DFT results

| Crystal | Case | Functional | Remark | Result |
|---|---|---|---|---|
| CH4_ads on molybdenum (111) | - | rev-vdW-DF2 | this method missed its lab check | adsorption energy (negative values indicate binding) -0.18 eV |
| CF adsorbed on amorphous Al2O3 with 7.2 OH per nm² | coverage 0.90 per nm², intact | RPBE-D3//r²SCAN+rVV10 | not checked against measurements; one small patch, and a learned potential made the glass; the surface is metastable, as it has a lower form; at best metastable, as a reacted form is lower in r2SCAN+rVV10; a bond of the surface opens | E_ads (negative for stable adsorption) -1.40 eV |
| Ta(NMe2)5 adsorbed on bare MgO(100) | coverage 0.71 per nm², intact | RPBE-D3//r²SCAN+rVV10 | not checked against measurements | E_ads (negative for stable adsorption) -1.21 eV |
| BF3 on clean Cu2O(111) | coverage 0.81 per nm², intact | rev-vdW-DF2//r²SCAN+rVV10 | not checked against measurements | E_ads (negative for stable adsorption) -1.01 eV |
| Cl adatom on Rh(111) precovered with 7.0 Cl atoms per nm² | 1.01 nm² cell | rev-vdW-DF2 | this method missed its lab check on clean surfaces | adsorption energy (negative values indicate binding) -2.58 eV; change in adsorption energy relative to the clean surface (positive = weaker binding) 1.02 eV |
| ZnEt2 adsorbed on Ge(100)-(2×1), with one Cl on each dimer atom | coverage 0.78 per nm², intact | ωB97M-V//r²SCAN+rVV10 | not checked against measurements; at best metastable, as a reacted form is lower in r2SCAN+rVV10 | E_ads (negative for stable adsorption) -0.41 eV |
| SOCl2 adsorbed on fluorinated monoclinic HfO2(-111), with 18.3 F per nm² | coverage 0.76 per nm², intact | rev-vdW-DF2//r²SCAN+rVV10 | not checked against measurements; the surface is metastable, as it has a lower form; a bond of the surface opens | E_ads (negative for stable adsorption) -0.55 eV |
| HF on Ni-terminated δ-Ni2Si(100), indexed with b < a < c | - | rev-vdW-DF2 | this method missed its lab check | adsorption energy (negative values indicate binding) -0.29 eV |
| PH3 on amorphous SiO2 (4.1 F per nm²) | coverage 0.69 per nm², intact | HSE06-D3//r²SCAN+rVV10 | not checked against measurements; one small patch, and a learned potential made the glass; the surface is metastable, as it has a lower form | E_ads (negative for stable adsorption) -0.36 eV |
| EtCOOH adsorbed on Si(100)-(2×1), with one H on each dimer atom | coverage 0.85 per nm², intact | ωB97M-V//r²SCAN+rVV10 | not checked against measurements; at best metastable, as a reacted form is lower in r2SCAN+rVV10 | E_ads (negative for stable adsorption) -0.44 eV |
| atomic H adsorbed on bare zinc-blende ZnS(110) | coverage 0.82 per nm² | rev-vdW-DF2//r²SCAN+rVV10 | the same calculation in r2SCAN+rVV10 missed its lab check; a bond of the surface opens | E_ads (negative for stable adsorption) -0.88 eV; ΔE_ads relative to ½ H2(g) 1.55 eV |
| CH2CHCCH_ads on ruthenium (10-11) | - | rev-vdW-DF2 | this method missed its lab check | adsorption energy (negative values indicate binding) -4.24 eV; ΔEf [CH4(g)/H2(g) reference] 2.66 eV |
| XeF2 on OH-terminated hexagonal La2O3(0001) with 10.0 OH per square nanometre | coverage 0.83 per nm², intact | r²SCAN+rVV10 | not checked against measurements; one of several forms of this termination; the surface is metastable, as it has a lower form; at best metastable, as a reacted form is lower in r2SCAN+rVV10 | E_ads (negative for stable adsorption) -0.48 eV |
| AlMe2Cl adsorbed on bare β-Mo2N(001) | coverage 0.69 per nm², intact | r²SCAN+rVV10 | this method missed its lab check; counts from the monomer, though the vapour can be largely dimers; the surface is metastable, as it has a lower form | E_ads (negative for stable adsorption) -2.77 eV |
| AlMe2Cl adsorbed on graphite(0001) | coverage 0.77 per nm², intact | RPBE-D3//r²SCAN+rVV10 | not checked against measurements; counts from the monomer, though the vapour can be largely dimers | E_ads (negative for stable adsorption) -0.51 eV |
| SiH4 on beta-Si3N4 (10-10) having 4.5 NH2/nm² plus 4.5 NH/nm² | coverage 0.76 per nm², intact | RPBE-D3//r²SCAN+rVV10 | not checked against measurements | E_ads (negative for stable adsorption) -0.31 eV |
| cyclo-C(CH2CH3)(SiH3)CHCHCHCH adsorbed on the Co/Si-terminated CoSi2(110) surface | - | RPBE//rev-vdW-DF2 | the same calculation in rev-vdW-DF2 missed its lab check | adsorption energy (negative values indicate binding) -0.16 eV; formation energy taking CH4(g), SiH4(g) and H2(g) as reference states 8.16 eV |
| SiF4/monoclinic ZrO2(-111) adsorption system, bare surface | coverage 0.75 per nm², intact | r²SCAN+rVV10 | not checked against measurements; at best metastable, as a reacted form is lower in r2SCAN+rVV10 | E_ads (negative for stable adsorption) -2.00 eV |
| methanol on clean Ir(111) | coverage 0.98 per nm², intact | vdW-DF2 | the same calculation in r2SCAN+rVV10 missed its lab check | E_ads (negative for stable adsorption) -0.49 eV |
| N adsorbed on the clean a-InGaZnO4 surface | coverage 0.86 per nm² | ωB97M-V//r²SCAN+rVV10 | not checked against measurements; one small patch, and a learned potential made the glass; a bond of the surface opens | E_ads (negative for stable adsorption) -2.22 eV; ΔE_ads relative to ½ N2(g) 2.79 eV |
| HCHO adsorbate on a distorted, bare cubic TaN(100) slab | coverage 0.65 per nm², intact | vdW-DF2 | the same calculation in r2SCAN+rVV10 missed its lab check; the thin slab distorts; the surface is metastable, as it has a lower form | E_ads (negative for stable adsorption) -2.20 eV |
| GaMe3 adsorbed on fluorinated bixbyite In2O3(111), with 3.4 bridging F per nm² | coverage 0.56 per nm², intact | r²SCAN+rVV10 | not checked against measurements; at best metastable, as a reacted form is lower in r2SCAN+rVV10 | E_ads (negative for stable adsorption) -1.41 eV |
| Si2H6(ads) on Si-terminated MoSi2(112), tetragonal phase | - | optB88-vdW//rev-vdW-DF2 | the same calculation in rev-vdW-DF2 missed its lab check | adsorption energy (negative values indicate binding) -0.46 eV; ΔEf [SiH4(g)/H2(g) reference] -0.33 eV |
| SiF4 adsorbed on hydroxylated wurtzite ZnO(10-10), with 3.0 terminal OH, 3.0 bridging OH and 3.0 H2O per nm² | coverage 0.75 per nm², intact | rev-vdW-DF2//r²SCAN+rVV10 | not checked against measurements | E_ads (negative for stable adsorption) -0.64 eV |
| HI on the bare copper (111) surface | coverage 1.14 per nm², intact | RPBE | the same calculation in r2SCAN+rVV10 missed its lab check; at best metastable, as a reacted form is lower in r2SCAN+rVV10 | E_ads (negative for stable adsorption) -0.02 eV |
| SF4/H/Si0.5Ge0.5(100)-(2×1) with 1 ML H, i.e. one H per surface dimer atom | coverage 0.82 per nm², intact | r²SCAN+rVV10 | not checked against measurements; one random arrangement of the alloy; at best metastable, as a reacted form is lower in r2SCAN+rVV10 | E_ads (negative for stable adsorption) -0.31 eV |
| HCHO adsorbed on W(110) | - | RPBE//rev-vdW-DF2 | the same calculation in rev-vdW-DF2 missed its lab check | adsorption energy (negative values indicate binding) -1.67 eV; formation energy taking CH4(g), H2O(g) and H2(g) as reference states 0.70 eV |
| AlI3 on Al/Ir-terminated IrAl(110) | - | r²SCAN+rVV10//rev-vdW-DF2 | the same calculation in rev-vdW-DF2 missed its lab check | adsorption energy (negative values indicate binding) -3.60 eV; formation energy with Al(s), HI(g) and H2(g) as reference states -6.44 eV |
| Zr(NMe2)4 adsorbed on TiN(111), with a full layer of NH in the places of the next N | coverage 0.68 per nm², intact | vdW-DF2 | not checked against measurements; an idealized termination | E_ads (negative for stable adsorption) -0.77 eV |
| SiClI3 on Si-terminated TaSi2(10-12) | - | rev-vdW-DF2 | this method missed its lab check | adsorption energy (negative values indicate binding) -0.73 eV; E_f (vs. HCl(g), SiH4(g), HI(g), H2(g)) -3.48 eV |